First-principles data

[r2SCAN+rVV10] BaLa₂FeS₅ in I4/mcm, No. 140, Sb substitutional on Fe, 1 out of 4 (remark: doubtful: it includes the strain energy of another functional's geometry): substitution energy = 2.79 eV
[HSE06] In₅AlAsP₃Sb₂ in Pm, No. 6 (remark: doubtful: it includes the strain energy of another functional's geometry): energy of mixing from In5AlP4Sb2 and In5AlAs4Sb2 in the Pm structure = -0.628 meV/atom